1. orthorhombic TiSnAs2Te2 (space group Imm2), (100) surface, 5.5 Å thick film: GGA-PBE mean distance to the closest neighbouring atom 2.707 angstrom, film thickness (nucleus to nucleus) 4.659 angstrom, shortest nearest-neighbor distance 2.445 angstrom
2. orthorhombic TaNbO5 (space group Pmn2_1), (100) surface, 5.7 Å thick film: DFT-LDA mean distance to the closest neighbouring atom 1.869 angstrom, film thickness (nucleus to nucleus) 5.167 angstrom, shortest nearest-neighbor distance 1.818 angstrom
3. orthorhombic Nb2CN (space group Imm2), (100) surface, 9.0 Å thick film: GGA-PBE mean distance to the closest neighbouring atom 2.152 angstrom, film thickness (nucleus to nucleus) 7.306 angstrom, shortest nearest-neighbor distance 2.021 angstrom
4. orthorhombic FeNiB (space group Fmmm), (110) surface, 7.1 Å thick film: GGA-PBEsol mean distance to the closest neighbouring atom 2.029 angstrom, film thickness (nucleus to nucleus) 6.396 angstrom, shortest nearest-neighbor distance 1.927 angstrom
5. Ga3PSb2 (space group Imm2), (010) surface, 19.0 Å film: GGA-PBE mean distance to the closest neighbouring atom 2.490 angstrom, film thickness (nucleus to nucleus) 17.37 angstrom, shortest nearest-neighbor distance 2.362 angstrom
6. trigonal InGaAlAs3 (space group P3m1), (11-20) surface, 4.2 Å thick film: r²SCAN mean distance to the closest neighbouring atom 2.430 angstrom, film thickness (nucleus to nucleus) 2.831 angstrom, shortest nearest-neighbor distance 2.390 angstrom
7. TiB (space group Pnma), (010) surface, 7.6 Å film: GGA-PBEsol mean distance to the closest neighbouring atom 2.015 angstrom, film thickness (nucleus to nucleus) 6.160 angstrom, shortest nearest-neighbor distance 1.715 angstrom
8. c-BN, (110) surface, 6.4 Å thick film: GGA-PBE mean distance to the closest neighbouring atom 1.512 angstrom, film thickness (nucleus to nucleus) 5.125 angstrom, shortest nearest-neighbor distance 1.459 angstrom
9. GaAl3, thin (100)-oriented layer, film thickness ~13 Å, {211}-oriented with respect to the parent cubic axes, Ge in place of the outermost Ga: GGA-PBE mean distance to the closest neighbouring atom 2.800 angstrom, separation of the outermost nuclei along the surface normal 12.11 angstrom, nearest-neighbour distance from a substitution site to the rest of the slab 2.746 angstrom
10. ThAl2 (space group P6/mmm), (11-20) surface, 4.4 Å film: r²SCAN mean distance to the closest neighbouring atom 2.789 angstrom, film thickness (nucleus to nucleus) 2.351 angstrom, shortest nearest-neighbor distance 2.601 angstrom
11. pyrite-type NiP2, (001) surface, 10.8 Å thick film: GGA-PBEsol mean distance to the closest neighbouring atom 2.168 angstrom, film thickness (nucleus to nucleus) 8.706 angstrom, shortest nearest-neighbor distance 2.121 angstrom
12. hexagonal MoRu (space group P-6m2), (11-20) surface, 6.9 Å thick film: GGA-PBE mean distance to the closest neighbouring atom 2.604 angstrom, film thickness (nucleus to nucleus) 5.335 angstrom, shortest nearest-neighbor distance 2.575 angstrom
13. FeSi-type OsSi (space group P2_13), (001) surface, 4.8 Å thick film: r²SCAN mean distance to the closest neighbouring atom 2.429 angstrom, film thickness (nucleus to nucleus) 3.362 angstrom, shortest nearest-neighbor distance 2.397 angstrom
14. InAl3 (space group P63/mmc), (0001) surface, 12.8 Å film: GGA-PBE mean distance to the closest neighbouring atom 2.870 angstrom, film thickness (nucleus to nucleus) 10.86 angstrom, shortest nearest-neighbor distance 2.747 angstrom
15. trigonal Rb2SnF6 (space group P-3m1), (10-10) surface, 10.7 Å thick film: GGA-PBE mean distance to the closest neighbouring atom 2.199 angstrom, film thickness (nucleus to nucleus) 8.687 angstrom, shortest nearest-neighbor distance 1.981 angstrom
16. YSc (space group P-6m2), (11-20) surface, 10.3 Å film: GGA-PBEsol mean distance to the closest neighbouring atom 3.233 angstrom, film thickness (nucleus to nucleus) 8.742 angstrom, shortest nearest-neighbor distance 3.179 angstrom
17. orthorhombic PbCdSe2 (space group Pmn2_1), (100) surface, 8.1 Å thick film: GGA-PBEsol mean distance to the closest neighbouring atom 2.647 angstrom, film thickness (nucleus to nucleus) 7.144 angstrom, shortest nearest-neighbor distance 2.534 angstrom
18. Na4SnS4 (space group P-421c), (001) surface, 10.4 Å film: GGA-PBEsol mean distance to the closest neighbouring atom 2.570 angstrom, film thickness (nucleus to nucleus) 9.473 angstrom, shortest nearest-neighbor distance 2.383 angstrom
19. orthorhombic TiPdSi2 (space group Pmc2_1), (110) surface, 8.8 Å thick film: GGA-PBEsol mean distance to the closest neighbouring atom 2.457 angstrom, film thickness (nucleus to nucleus) 6.980 angstrom, shortest nearest-neighbor distance 2.375 angstrom
20. In5P2AsSb2 (space group R3m), (11-20) surface, 8.7 Å film: r²SCAN mean distance to the closest neighbouring atom 2.622 angstrom, film thickness (nucleus to nucleus) 7.718 angstrom, shortest nearest-neighbor distance 2.518 angstrom
21. LaCoSi, thin (100)-oriented layer, ca. 8 Å thick, in the ordered crystal's own setting, outermost Si sites occupied by Sn: GGA-PBEsol mean distance to the closest neighbouring atom 2.484 angstrom, separation of the outermost nuclei along the surface normal 6.811 angstrom, nearest-neighbour distance from a substitution site to the rest of the slab 2.522 angstrom
22. WMo6 (space group C2/m), (001) surface, 15.7 Å film: GGA-PBE mean distance to the closest neighbouring atom 2.654 angstrom, film thickness (nucleus to nucleus) 14.51 angstrom, shortest nearest-neighbor distance 2.546 angstrom
23. Heusler Co2MnGa, (110) surface, 8.0 Å thick film: GGA-PBEsol mean distance to the closest neighbouring atom 2.393 angstrom, film thickness (nucleus to nucleus) 6.258 angstrom, shortest nearest-neighbor distance 2.339 angstrom
24. bct In, (001) surface, 4.6 Å thick film: GGA-PBE mean distance to the closest neighbouring atom 3.283 angstrom, film thickness (nucleus to nucleus) 2.196 angstrom, shortest nearest-neighbor distance 3.283 angstrom